PET-OMAD-S (machine-learned potential) predicts that a neutral Mo vacancy (6-fold site) in Mo3B2 (P4/mbm) (30-atom cell, Mo-rich) has a formation enthalpy of 2.80 eV.